Q: What does PBE0-D3(BJ) give for the gas-phase reaction CH3CH2NHCH3 → CH3NH2 + C2H4 (remark: not checked against measurements)?
A: The Δ_rH(298 K) is 93.7 kJ/mol and the ΔS at 298 K and 1 bar is 151 J/(mol K).

Q: What does a collision-limit estimate on r²SCAN-D4//PBE0-D3(BJ) give for the gas-phase reaction SiF3(OAc) → SiF3 + OAc (remark: not checked against measurements)?
A: The upper bound on log10(k∞/s⁻¹) at 200 °C is -32.9, the upper bound on log10(k∞/s⁻¹) at 300 °C is -23.8 and the upper bound on log10(k∞/s⁻¹) at 400 °C is -17.3.

Task: estimate the r²SCAN-D4//ωB97X-D3(BJ) result for gaseous Fe(C2H4)(CO)4 (name: tetracarbonyl(ethylene)iron) (remark: not checked against measurements).
Answer: vertical detachment energy (VDE) of the anion as a loosely bound fragment complex 3.20 eV

Task: estimate the r²SCAN-D4/SMD//B3LYP-D4 result for the aqueous cleavage of the Si-O bond of Si(OH)F2-OSi(OH)3 (a cluster model of SiO2) by water (3 further explicit waters, in pure water, associative path) (remark: this method missed its lab check; the change with temperature is unreliable).
Answer: log10 of the pseudo-first-order Eyring rate constant per bond in s⁻¹ at 80 °C in pure water 6.4 and log10 of the pseudo-first-order Eyring rate constant per bond in s⁻¹ at 160 °C in pure water 6.1

Task: estimate the optB88-vdW//rev-vdW-DF2 result for N(CH₃)₂ adlayer on the N/Ti-terminated TiN(100) surface (1.07 nm² cell) (remark: not checked against measurements; the surface itself rearranges; a forced packing, past saturation).
Answer: mean formation energy per adsorbate at 7.5 per nm², referenced to CH₄(g), NH₃(g) and H₂(g) 2.57 eV

Task: estimate the r²SCAN + Boltzmann transport with a constant mean free path result for TaNi3 [Pmmn] (r2SCAN structure, axes a < c < b) (remark: this method missed its lab check; so anisotropic that a polycrystal's value can lie far from the mean).
Answer: ordinary R_H (B ∥ a, B → 0, 295 K) 2.89 ×10⁻¹⁰ m³/C, ordinary Hall effect (OHE) coefficient in a weak b-axis magnetic field at 295 K (negative for electrons) 0.553 ×10⁻¹⁰ m³/C, low-field ordinary Hall coeff. (295 K, B ∥ c, n-type negative) -0.033 ×10⁻¹⁰ m³/C and ordinary Hall coefficient R_0 in the weak-field limit at 295 K, averaged over directions (negative for electron-like carriers) 1.14 ×10⁻¹⁰ m³/C

Q: What does PBEsol give for N_O in an amorphous-SiO₂ stack between TiN(001) electrodes carrying 1.7×10¹⁴ additional O per cm² (1.9 Å from the electrode's outer plane at interface 1, at a site bonded to 2 Si + 1 Ti, 8.6×10¹³ per cm²) (remark: one site in one model)?
A: The number of electrons transferred from the defect to the electrode (Bader) is -0.41 and the charge state of the N atom by Bader charge partitioning is -2.12 e.

Task: estimate the RPBE//rev-vdW-DF2 result for CO* on CHC-precovered Rh(111), 4.0 CHC nm⁻² (1.01 nm² cell) (remark: the same calculation in rev-vdW-DF2 missed its lab check on clean surfaces; the surface itself rearranges).
Answer: adsorption energy, with more negative values meaning stronger binding -1.68 eV and change in adsorption energy relative to the clean surface (positive = weaker binding) -0.09 eV

Q: What does ωB97M-V/SMD//B3LYP-D4 give for the second transition state in the aqueous cleavage of the B-O bond of [B(OH)3-OSiH3]⁻ (a cluster model of borosilicate glass) by acid hydrolysis with H3O⁺ (3 further explicit waters, etchant at 1 mol/L, dissociative path; at this point: B-O forms)?
A: The charge of the central B in Knizia's intrinsic atomic orbital scheme is 0.94 e, the q_IAO(leaving O) is -0.91 e and the Wiberg bond index (WBI) for the incipient B–O bond is 0.27.

Q: What does rev-vdW-DF2 give for an ordered monolayer of the sulfonic acid C4H10O3S (R-SO3H → RSO3* + H*, R = butyl, H* on a surface anion) on bare Cu2O(111) (3.23 molecules per nm², 1 per cell) (remark: this kind of calculation missed its lab check; such changes were mostly too negative; a non-stoichiometric surface may be more stable; includes a rearrangement of the surface)?
A: The ΔΦ (vacuum level shift, no band bending) is -0.85 eV.

Q: What does PBEsol + Landauer transport give for the antiphase boundary on (0 1 1) with displacement vector 1/2[1 0 0] in fluorite CoSi2 (remark: the same calculation in r2SCAN missed its lab check on pure metals' clean boundaries)?
A: The specific resistance is 1.27 fΩ m², the mean electron reflection probability is 50.6 % and the area-normalized Landauer conductance is 0.3975 ×10¹⁵ S/m².

Q: What does transition-state theory on HSE06-D3(BJ)//r²SCAN+rVV10 with a ωB97M-V cluster correction give for the etch step (*O)SiF3 + HBr(g) → *OH + SiBrF3(g) (HBr breaking the last Si-O back bond; once the site has reacted with 1 HF) on α-quartz SiO2(0001) with 9.7 geminal silanols per nm² (1.44 nm² cell) (remark: r2SCAN+rVV10 missed its lab check on barriers)?
A: The log10 reaction rate (s⁻¹ per free site, from gas, 1 Torr, 25 °C) is -23.2, the log10 reaction rate (s⁻¹ per free site, from gas, 1 Torr, 250 °C) is -12.3, the log10 reaction rate (s⁻¹ per free site, from gas, 1 Torr, 600 °C) is -6.5, the log10 of the elementary-step rate constant in s⁻¹ from the adsorbed state at T = 25 °C is -16.5 and the log10 of the elementary-step rate constant in s⁻¹ from the adsorbed state at T = 250 °C is -4.2.

Task: estimate the PBE0-D3(BJ)//ωB97X-D3(BJ) result for the gas-phase dissociation TaCl4(OPh) → TaCl3(OPh) + Cl (remark: not checked against measurements).
Answer: energy required to break the bond at T = 0 K 3.91 eV

Q: What does HSE06-D3(BJ)//r²SCAN+rVV10 give for the etch step CF3I(g) → CF3 (on 1 Hf and 1 O) + I (on 1 Hf) (CF3I breaking its C-I bond) on uncovered amorphous HfO₂ surface (1.19 nm² cell) (remark: not checked against measurements; one patch of a glass that a learned potential made)?
A: The intrinsic barrier from the adsorbed state is 2.00 eV, the apparent activation barrier relative to the separated reactants is 1.01 eV and the transition-state energy relative to the final state, E_TS − E_FS is 3.36 eV.

Task: estimate the r2SCAN result for the In_Cu–Pt_Cu defect pair in cubic copper [Fm-3m] (108-site supercell, 2.66 Å apart, on lattice sites 2.53 Å apart, sharing 4 host neighbours) (remark: this method missed its lab check on indium's pairs in Cu and Ag).
Answer: pair binding energy (positive when binding is favorable) 0.036 eV

Task: estimate the rev-vdW-DF2 result for an adlayer of N(CH3)2 on Si-terminated PtSi(011) (axes b < a < c) (1.58 nm² cell) (remark: not checked against measurements; the surface itself rearranges; a forced packing, past saturation).
Answer: mean formation energy per adsorbate at 6.3 per nm², referenced to CH₄(g), NH₃(g) and H₂(g) 1.32 eV and mean formation energy per adsorbate at 7.6 per nm², referenced to CH₄(g), NH₃(g) and H₂(g) 2.10 eV

Q: What does PBEsol ΔSCF on r²SCAN+rVV10 geometries give for a surface O atom (bonded to 3 Ru, and to Hf of the adsorbate; 0.2 Å above the adsorbate-free surface's top heavy atom) beside intact adsorbed HfCl4 on O(2×2)/Ru(0001) surface with hcp-site O at 1/4 ML coverage (coverage 0.99 per nm²) (remark: its lab check passed, but had no case like this)?
A: The E_B(O 1s) (E_F = 0, calibrated to one experimental line) is 531.06 eV.

Q: What does binary-encounter-Bethe (BEB) theory on Hartree-Fock orbitals with an ωB97M-V threshold give for gaseous FeOCl (name: chlorooxoiron) (remark: not checked against measurements; its ionization threshold is unsure; Hartree-Fock's electronic state may differ from DFT's; a ground state's spin is unsure)?
A: The σ_ion (total, electron impact, 100 eV) is 7.12 Å², the σ_ion (total, electron impact, 200 eV) is 6.07 Å², the σ_ion (total, electron impact, 500 eV) is 3.85 Å² and the σ_ion (total, electron impact, 1000 eV) is 2.42 Å².

Q: What does r²SCAN+rVV10//rev-vdW-DF2 give for the reaction Cu(hfac)2* → Cu(CF3C(O)CC(CF3)O)(hfac)* + H* on Al-terminated θ-CuAl2(001) (hfac: hexafluoroacetylacetonate) (remark: this method puts whole depositions too far uphill)?
A: The reaction energy for separately adsorbed reactants and products is 0.89 eV.

Task: estimate the PBE0-D3(BJ) on r²SCAN+rVV10 geometries result for the reaction Si-H + H2O → Si-OH + H2 of one molecule with one Si-H bond in silicon-rich hydrogenated amorphous silicon nitride (SiN:H) with 13% H (modelled as Si52N56H16) (at one 1.48 Å bond picked as typical, with the attacked Si bonded to 1 H and 3 N, and the leaving H to 1 Si) (remark: the same calculation in r2SCAN+rVV10 missed its lab check on reaction energies; the glass is a bond-switching model).
Answer: energy change on reaction (starting from the free gas and the empty glass, by-product lost to the gas phase, negative if energetically favoured) -1.11 eV

Q: What does HSE06 give for interstitial oxygen in amorphous indium gallium zinc oxide (In:Ga:Zn = 1:3:6) (at a site where it rests at charge 0 as a peroxide ion, with O bonded to Zn at 1.97 Å, In at 2.19 Å, and O bonded to Ga at 1.86 Å, Zn at 2.13 Å, Zn at 2.23 Å) (remark: a learned potential made the glass; not checked against measurements, and a related check on crystals missed; a single hole may be bound too weakly; one site in one model; a lower form of another sort isn't counted)?
A: The effective correlation energy U is -1.01 eV.

Task: estimate the ωB97M-V without VV10//ωB97X-D3(BJ) result for gaseous SrCl (name: strontium monochloride).
Answer: permanent dipole moment 4.56 D

Q: What does LAK + Boltzmann transport give for TiN/PtSi(010) interface with a thin melt-quenched TiN layer on MnP-type PtSi (layer of 43 atoms per nm², mean of 2 samples, 134 Å² surface cell) (remark: the same calculation in r2SCAN missed its lab check on pure metals; a learned potential made the layer; so thin a layer can crystallize, which makes the result depend on the cell)?
A: The degree of diffuse electron scattering, 1 - p (0 when purely specular) is 0.794, the resistivity increase due to surface scattering times film thickness, per surface, for thick films, averaged over the direction of current flow is 22.74 μΩ cm nm, the surface-scattering contribution to the resistivity–thickness product per surface, thick-film limit, current along [100] is 22.86 μΩ cm nm and the surface-scattering contribution to the resistivity–thickness product per surface, thick-film limit, current along [001] is 22.62 μΩ cm nm.

Q: What does RPBE//r²SCAN+rVV10 give for the reaction SiH2Cl2(g) → SiH2Cl* + Cl* (dissociative adsorption) at the two atoms of one dimer (bare Si and bare Si) on otherwise H-covered Si(001)-2×1, with one Sn atom just under the site (2.36 nm² cell) (remark: r2SCAN+rVV10 missed its lab check on barriers)?
A: The forward reaction barrier from the adsorbed state is 0.10 eV, the relative energy of the transition state (zero = separated reactants) is 0.21 eV, the reverse barrier height E_b,rev is 1.81 eV and the energetic span δE, max(E_j − E_i) with state j after state i is 0.21 eV.